Simulation summary

Compound	Symmetry	Case	Theory	Remark	Result
4H-silicon carbide	P63mc, hexagonal	complex formed by a Ga-on-Si substitution and a vacancy on the Si sublattice, at the lowest point of the migration energy curve	DFT-HSE06	a rival form or path lies close; the pair may not be bound; the supercell may bias an open shell's anisotropy; not checked against measurements	min eig(P_ij), elastic dipole tensor, q = -1, E_F − E_VBM = 0 (positive for expansion) -21.4 eV; middle eigenvalue of the elastic dipole tensor, charge state -1, E_F at the valence band maximum (positive for lattice expansion) -5.8 eV; maximum principal elastic dipole, charge -1, E_F − E_VBM = 0 (positive for expansion) 6.9 eV
alpha-alumina	-	complex formed by a vacancy on the O sublattice and H at an interstitial site, charge-state-specific ground-state geometry	DFT-HSE06	not checked against measurements	min eig(P_ij), elastic dipole tensor, q = -1, E_F − E_VBM = 0 (positive for expansion) -3.7 eV; middle eigenvalue of the elastic dipole tensor, charge state -1, E_F at the valence band maximum (positive for lattice expansion) 7.0 eV; maximum principal elastic dipole, charge -1, E_F − E_VBM = 0 (positive for expansion) 20.1 eV
wurtzite aluminum nitride	-	Cl-on-N substitution, charge-state-specific ground-state geometry	DFT-r2SCAN	not checked against measurements	min eig(P_ij), elastic dipole tensor, q = +1, E_F − E_VBM = 0 (positive for expansion) 14.0 eV; middle eigenvalue of the elastic dipole tensor, charge state +1, E_F at the valence band maximum (positive for lattice expansion) 15.9 eV; maximum principal elastic dipole, charge +1, E_F − E_VBM = 0 (positive for expansion) 24.7 eV
diamond cubic Si	Fd-3m	N on Si's site next to Sn on Si's site, in its lowest form at each charge	DD-r²SCAN	-	min eig(P_ij), elastic dipole tensor, q = +1, E_F − E_VBM = 0 (positive for expansion) -9.0 eV; middle eigenvalue of the elastic dipole tensor, charge state +1, E_F at the valence band maximum (positive for lattice expansion) -9.0 eV; maximum principal elastic dipole, charge +1, E_F − E_VBM = 0 (positive for expansion) -6.6 eV
monoclinic HfO2	P21/c	W on Hf's site next to a vacancy of O, in its lowest form at each charge	DFT-HSE06	the supercell may bias an open shell's anisotropy; not checked against measurements	min eig(P_ij), elastic dipole tensor, q = -1, E_F − E_VBM = 0 (positive for expansion) -6.1 eV; middle eigenvalue of the elastic dipole tensor, charge state -1, E_F at the valence band maximum (positive for lattice expansion) -1.8 eV; maximum principal elastic dipole, charge -1, E_F − E_VBM = 0 (positive for expansion) 3.8 eV
wurtzite GaN	P63mc	Cu on Ga's site, in its lowest form at each charge	DFT-HSE06	not checked against measurements	lowest eigenvalue of the elastic dipole tensor in charge state 0 (positive for lattice expansion) -1.7 eV; median of the three elastic dipole tensor eigenvalues for the defect with charge 0 (positive when the crystal tends to expand) -1.5 eV; highest principal component of the elastic dipole tensor, P_max (charge state 0, positive for expansion of the host) 4.2 eV
monoclinic gallium oxide	-	Pb-on-Ga substitution, charge-state-specific ground-state geometry	DD-r²SCAN	not checked against measurements	min eig(P_ij), elastic dipole tensor, q = -1, E_F − E_VBM = 0 (positive for expansion) 20.9 eV; middle eigenvalue of the elastic dipole tensor, charge state -1, E_F at the valence band maximum (positive for lattice expansion) 22.5 eV; maximum principal elastic dipole, charge -1, E_F − E_VBM = 0 (positive for expansion) 28.8 eV
IGZO (InGaZnO4)	P2/m, monoclinic	complex formed by a F-on-O substitution and a N-on-O substitution, cation-ordered cell, minimum-energy defect configuration for every charge state	DFT-HSE06	the pair may not be bound; the supercell may bias an open shell's anisotropy; not checked against measurements	min eig(P_ij), elastic dipole tensor, q = +3, E_F − E_VBM = 0 (positive for expansion) 9.0 eV; middle eigenvalue of the elastic dipole tensor, charge state +3, E_F at the valence band maximum (positive for lattice expansion) 15.4 eV; maximum principal elastic dipole, charge +3, E_F − E_VBM = 0 (positive for expansion) 30.7 eV
beta-silicon nitride	P63/m, hexagonal	O-on-N substitution, charge-state-specific ground-state geometry	DFT-r2SCAN	a doubtful state; not checked against measurements	min eig(P_ij), elastic dipole tensor, q = -1, E_F − E_VBM = 0 (positive for expansion) -2.9 eV; middle eigenvalue of the elastic dipole tensor, charge state -1, E_F at the valence band maximum (positive for lattice expansion) 1.0 eV; maximum principal elastic dipole, charge -1, E_F − E_VBM = 0 (positive for expansion) 10.2 eV
C54 titanium disilicide	Fddd, orthorhombic	Rh-on-Ti substitution	DFT-PBEsol	not checked against measurements	lowest principal elastic dipole moment (positive sign: defect expands the lattice) -5.4 eV; second-largest principal component of the elastic dipole tensor (positive if the defect expands the lattice) -3.6 eV; largest principal value of the elastic dipole tensor (positive for lattice expansion) -2.7 eV
cubic gallium phosphide	-	complex formed by a N-on-P substitution and a vacancy on the P sublattice, charge-state-specific ground-state geometry	DFT-r2SCAN	not checked against measurements	min eig(P_ij), elastic dipole tensor, q = +1, E_F − E_VBM = 0 (positive for expansion) -21.4 eV; middle eigenvalue of the elastic dipole tensor, charge state +1, E_F at the valence band maximum (positive for lattice expansion) -14.6 eV; maximum principal elastic dipole, charge +1, E_F − E_VBM = 0 (positive for expansion) -8.6 eV
baddeleyite (zirconia)	-	In-on-Zr substitution, charge-state-specific ground-state geometry	DD-r²SCAN	not checked against measurements	min eig(P_ij), elastic dipole tensor, q = -1, E_F − E_VBM = 0 (positive for expansion) 2.1 eV; middle eigenvalue of the elastic dipole tensor, charge state -1, E_F at the valence band maximum (positive for lattice expansion) 2.1 eV; maximum principal elastic dipole, charge -1, E_F − E_VBM = 0 (positive for expansion) 6.6 eV
bixbyite In2O3	Ia-3	Fe on In's site, in its lowest form at each charge	DFT-r2SCAN	the supercell may bias an open shell's anisotropy; not checked against measurements	lowest eigenvalue of the elastic dipole tensor in charge state 0 (positive for lattice expansion) -7.6 eV; median of the three elastic dipole tensor eigenvalues for the defect with charge 0 (positive when the crystal tends to expand) -7.4 eV; highest principal component of the elastic dipole tensor, P_max (charge state 0, positive for expansion of the host) -6.8 eV
zinc blende SiGe	-	complex formed by a P-on-Si substitution and H at an interstitial site, alloy with ordered site occupancies, energetically preferred defect structure taken separately for each charge	DD-r²SCAN	not checked against measurements	lowest eigenvalue of the elastic dipole tensor in charge state 0 (positive for lattice expansion) 0.2 eV; median of the three elastic dipole tensor eigenvalues for the defect with charge 0 (positive when the crystal tends to expand) 0.2 eV; highest principal component of the elastic dipole tensor, P_max (charge state 0, positive for expansion of the host) 2.6 eV
B20 cobalt monosilicide	-	Sb-on-Co substitution	DFT-r2SCAN	not checked against measurements	lowest principal elastic dipole moment (positive sign: defect expands the lattice) 23.4 eV; second-largest principal component of the elastic dipole tensor (positive if the defect expands the lattice) 23.4 eV; largest principal value of the elastic dipole tensor (positive for lattice expansion) 28.2 eV
θ-copper dialuminide	-	Pd-on-Al substitution	DFT-PBEsol	not checked against measurements	lowest principal elastic dipole moment (positive sign: defect expands the lattice) -5.8 eV; second-largest principal component of the elastic dipole tensor (positive if the defect expands the lattice) -1.7 eV; largest principal value of the elastic dipole tensor (positive for lattice expansion) 1.1 eV
rutile germanium dioxide	-	Ni-on-Ge substitution, charge-state-specific ground-state geometry	DD-r²SCAN	not checked against measurements	lowest eigenvalue of the elastic dipole tensor in charge state 0 (positive for lattice expansion) -4.7 eV; median of the three elastic dipole tensor eigenvalues for the defect with charge 0 (positive when the crystal tends to expand) -3.4 eV; highest principal component of the elastic dipole tensor, P_max (charge state 0, positive for expansion of the host) -2.5 eV
carbon (C)	Fd-3m, cubic	B at an interstitial site, charge-state-specific ground-state geometry	DD-r²SCAN	a doubtful state	lowest eigenvalue of the elastic dipole tensor in charge state 0 (positive for lattice expansion) 14.8 eV; median of the three elastic dipole tensor eigenvalues for the defect with charge 0 (positive when the crystal tends to expand) 21.2 eV; highest principal component of the elastic dipole tensor, P_max (charge state 0, positive for expansion of the host) 64.9 eV
alpha-quartz SiO2	P3221	F on O's site next to a vacancy of Si, in its lowest form at each charge	DD-r²SCAN	not checked against measurements	min eig(P_ij), elastic dipole tensor, q = +1, E_F − E_VBM = 0 (positive for expansion) -12.3 eV; middle eigenvalue of the elastic dipole tensor, charge state +1, E_F at the valence band maximum (positive for lattice expansion) 1.8 eV; maximum principal elastic dipole, charge +1, E_F − E_VBM = 0 (positive for expansion) 5.9 eV
wurtzite zinc oxide	P63mc, hexagonal	Li-on-Zn substitution, charge-state-specific ground-state geometry	DFT-r2SCAN	unreliable, as a carrier is only weakly bound; not checked against measurements	lowest eigenvalue of the elastic dipole tensor in charge state 0 (positive for lattice expansion) -4.4 eV; median of the three elastic dipole tensor eigenvalues for the defect with charge 0 (positive when the crystal tends to expand) -4.4 eV; highest principal component of the elastic dipole tensor, P_max (charge state 0, positive for expansion of the host) -3.8 eV
HfSiO4	I41/amd	vacancy of Hf next to interstitial H, in its lowest form at each charge	DFT-r2SCAN	not checked against measurements	min eig(P_ij), elastic dipole tensor, q = -1, E_F − E_VBM = 0 (positive for expansion) -2.3 eV; middle eigenvalue of the elastic dipole tensor, charge state -1, E_F at the valence band maximum (positive for lattice expansion) 8.8 eV; maximum principal elastic dipole, charge -1, E_F − E_VBM = 0 (positive for expansion) 13.4 eV